{"formula": "a-InGaZnO4", "case": "In atom (neighbours O at 2.08, 2.09, 2.13, 2.26 and 2.27 Å; nearest metal Zn at 3.10 Å; 2.35 Å from the defect) at an O vacancy (charge +1; the missing O was bonded to 3 In and 1 Zn; nearest metals In at 2.1 Å, In at 2.3 Å, In at 2.4 Å, Zn at 2.4 Å and Zn at 3.0 Å)", "xc": "HSE06 on r²SCAN geometries", "remark": "a learned potential made the glass; it may ionize in a larger cell; this form is never the stable one in HSE06", "s-projected atomic spin population (PAW sphere) [electrons]": 0.013, "p spin population ρp inside the atom's PAW sphere [electrons]": 0.003, "d-orbital spin population in the atom's PAW sphere [electrons]": 0.001}
{"formula": "a-Ga2O3", "case": "Ga atom (neighbours O at 1.82, 1.89 and 1.92 Å; nearest metal Ga at 3.02 Å; 1.72 Å from the defect) with the most spin in its sphere at an O vacancy (charge +1; the missing O was bonded to 3 Ga; nearest metals Ga at 1.7 Å, Ga at 2.0 Å, Ga at 2.3 Å, Ga at 3.1 Å and Ga at 3.2 Å)", "xc": "LAK on r²SCAN geometries", "remark": "a learned potential made the glass; this form is never the stable one in HSE06", "s-projected atomic spin population (PAW sphere) [electrons]": 0.164, "p spin population ρp inside the atom's PAW sphere [electrons]": 0.125, "d-orbital spin population in the atom's PAW sphere [electrons]": -0.002}
{"formula": "a-In–Ga–Zn–O with cation ratio In:Ga:Zn = 2:1:2", "case": "In atom (neighbours O at 2.04, 2.12, 2.13, 2.20 and 2.31 Å; nearest metal Zn at 3.18 Å; 4.33 Å from the defect) at interstitial H (charge 0; as H on metal; nearest metals Zn at 1.7 Å, Zn at 2.0 Å, In at 3.1 Å, Ga at 3.1 Å and Zn at 3.3 Å)", "xc": "HSE06 on r²SCAN geometries", "remark": "a learned potential made the glass; the structure isn't a minimum in HSE06; this form is never the stable one in HSE06", "s-projected atomic spin population (PAW sphere) [electrons]": -0.002, "p spin population ρp inside the atom's PAW sphere [electrons]": 0.000, "d-orbital spin population in the atom's PAW sphere [electrons]": 0.002}
{"formula": "amorphous In-Ga-Zn oxide (In:Ga:Zn = 1:3:6)", "case": "O atom (neighbours Ga at 1.85 Å (which has 4 O), Ga at 1.85 Å (3 O), In at 2.19 Å (4 O); 2.29 Å from the defect) at an O vacancy holding one H (charge 0; as H on metal; the missing O was bonded to 2 In, 1 Ga and 1 Zn; nearest metals In at 1.9 Å, Zn at 2.0 Å, Ga at 2.6 Å, In at 2.6 Å and Zn at 3.0 Å)", "xc": "HSE06 on r²SCAN geometries", "remark": "a learned potential made the glass; this form is never the stable one in HSE06", "s-projected atomic spin population (PAW sphere) [electrons]": 0.005, "p spin population ρp inside the atom's PAW sphere [electrons]": 0.043}
{"formula": "a-In–Ga–Zn–O with cation ratio In:Ga:Zn = 3:2:1", "case": "In atom (neighbours O at 2.06, 2.11, 2.12, 2.13, 2.40 and 2.47 Å; nearest metal In at 3.11 Å; 4.9 Å from the defect) at an O vacancy (charge +1; the missing O was bonded to 2 In and 2 Ga; nearest metals Ga at 1.8 Å, Ga at 1.9 Å, In at 2.2 Å, In at 2.4 Å and Ga at 3.5 Å)", "xc": "HSE06 on r²SCAN geometries", "remark": "a learned potential made the glass; this form is never the stable one in HSE06", "s-projected atomic spin population (PAW sphere) [electrons]": 0.004, "p spin population ρp inside the atom's PAW sphere [electrons]": 0.004, "d-orbital spin population in the atom's PAW sphere [electrons]": 0.002}
{"formula": "a-In–Ga–Zn–O with cation ratio In:Ga:Zn = 2:1:3", "case": "In atom (neighbours O at 2.11, 2.15, 2.16 and 2.22 Å; nearest metal In at 3.02 Å; 3.68 Å from the defect) with the most spin in its sphere at an O vacancy holding one H (charge 0; as H on metal; the missing O was bonded to 3 In and 1 Zn; nearest metals In at 2.0 Å, In at 2.1 Å, Zn at 2.4 Å, Zn at 3.2 Å and Zn at 3.2 Å)", "xc": "HSE06 on r²SCAN geometries", "remark": "a learned potential made the glass; it may ionize in a larger cell; this form is never the stable one in HSE06", "s-projected atomic spin population (PAW sphere) [electrons]": 0.116, "p spin population ρp inside the atom's PAW sphere [electrons]": 0.048, "d-orbital spin population in the atom's PAW sphere [electrons]": 0.008}
{"formula": "a-In–Ga–Zn–O with cation ratio In:Ga:Zn = 1:1:2", "case": "Ga atom (neighbours O at 1.81, 1.82 and 1.85 Å; nearest metal Zn at 3.08 Å; 2.2 Å from the defect) at an O vacancy (charge +1; the missing O was bonded to 2 Ga and 1 Zn; nearest metals Ga at 1.7 Å, Ga at 2.2 Å, Ga at 3.1 Å, Zn at 3.3 Å and Zn at 3.4 Å)", "xc": "HSE06 on r²SCAN geometries", "remark": "a learned potential made the glass; this form is never the stable one in HSE06", "s-projected atomic spin population (PAW sphere) [electrons]": 0.035, "p spin population ρp inside the atom's PAW sphere [electrons]": 0.056, "d-orbital spin population in the atom's PAW sphere [electrons]": 0.011}
{"formula": "amorphous In-Ga oxide (In:Ga = 1:5)", "case": "O atom (neighbours Ga at 1.89 Å (which has 3 O), Ga at 1.91 Å (5 O), In at 2.04 Å (6 O); 3.63 Å from the defect) at an O vacancy holding one H (charge 0; as H on metal; the missing O was bonded to 3 Ga; nearest metals Ga at 1.9 Å, Ga at 1.9 Å, Ga at 2.0 Å, Ga at 3.1 Å and Ga at 3.6 Å)", "xc": "LAK on r²SCAN geometries", "remark": "a learned potential made the glass; this form is never the stable one in HSE06", "s-projected atomic spin population (PAW sphere) [electrons]": 0.007, "p spin population ρp inside the atom's PAW sphere [electrons]": 0.055}
{"formula": "amorphous Ga-Zn oxide (Ga:Zn = 5:1)", "case": "O atom (neighbours Ga at 1.84 Å (which has 4 O), Ga at 1.85 Å (3 O), Zn at 2.08 Å (4 O); 2.9 Å from the defect) at an O vacancy (charge +1; the missing O was bonded to 2 Ga and 1 Zn; nearest metals Ga at 1.9 Å, Ga at 2.0 Å, Zn at 2.5 Å, Ga at 3.0 Å and Ga at 3.2 Å)", "xc": "HSE06 on r²SCAN geometries", "remark": "a learned potential made the glass; this form is never the stable one in HSE06", "s-projected atomic spin population (PAW sphere) [electrons]": 0.010, "p spin population ρp inside the atom's PAW sphere [electrons]": 0.094}
{"formula": "amorphous In-Zn oxide (In:Zn = 1:3)", "case": "O atom (neighbours Zn at 1.93 Å (which has 4 O), Zn at 1.95 Å (3 O), Zn at 1.95 Å (3 O), In at 2.22 Å (5 O); 2.48 Å from the defect) at an O vacancy (charge +1; the missing O was bonded to 1 In and 3 Zn; nearest metals Zn at 2.0 Å, Zn at 2.2 Å, In at 2.4 Å, Zn at 2.8 Å and Zn at 3.4 Å)", "xc": "DFT (r2SCAN)", "remark": "a learned potential made the glass; it may ionize in a larger cell; this form is never the stable one in HSE06", "s-projected atomic spin population (PAW sphere) [electrons]": 0.008, "p spin population ρp inside the atom's PAW sphere [electrons]": 0.053}
{"formula": "a-In–Ga–Zn–O with cation ratio In:Ga:Zn = 1:4:1", "case": "Ga atom (neighbours O at 1.82, 1.87 and 1.91 Å; nearest metal Zn at 2.61 Å; 3.89 Å from the defect) with the most spin in its sphere at an O vacancy holding one H (charge 0; as H on metal; the missing O was bonded to 1 In, 1 Ga and 2 Zn; nearest metals Zn at 1.7 Å, Zn at 1.9 Å, Ga at 2.2 Å, In at 2.4 Å and Ga at 3.5 Å)", "xc": "LAK on r²SCAN geometries", "remark": "a learned potential made the glass; this form is never the stable one in HSE06", "s-projected atomic spin population (PAW sphere) [electrons]": 0.092, "p spin population ρp inside the atom's PAW sphere [electrons]": 0.099, "d-orbital spin population in the atom's PAW sphere [electrons]": 0.016}